orthorhombic Cu₅ZnAl₂ [Cmmm] by DFT-LDA → DOS within ~0.2 eV of EF 0.208 states/eV per atom
rhombohedral In₅PAs₃Sb [R3m] by PET-OMat-S (machine-learned potential) → modulus of rigidity (Hill average) 23.50 GPa, Hill Young's modulus EH 60.25 GPa, c11 80.82 GPa, c12 29.83 GPa, c13 25.87 GPa, c33 89.88 GPa
orthorhombic MgSn₂P₂ [Cmc2₁] by MACE-MPA-0 (machine-learned potential) (remark: without LO-TO splitting) → highest-frequency Γ mode without LO–TO splitting 303 cm-1
orthorhombic Sr₂AuSb [Amm2] by PET-OMAD-S (machine-learned potential) (remark: without LO-TO splitting) → highest-frequency Γ mode without LO–TO splitting 139 cm-1
defect chalcopyrite zinc indium telluride by PET-OMAD-S (machine-learned potential) → volume 33 A^3/atom
trigonal Ge₃Ga₃Sb₃SeS₂ [P31m], uniaxial strain ∥ [11-20]: -1% by MACE-MPA-0+D3(BJ) (machine-learned potential) (remark: without LO-TO splitting) → highest-frequency Γ mode without LO–TO splitting 245 cm-1
tetragonal Zn₂SnSiP₄ [I-4] by r2SCAN+rVV10 (remark: doubtful: it includes the strain energy of another functional's geometry) → formation energy per atom -0.3 eV per atom
orthorhombic Sc₂GaN₃ [Immm] by HSE → calculated Eg 2.0 eV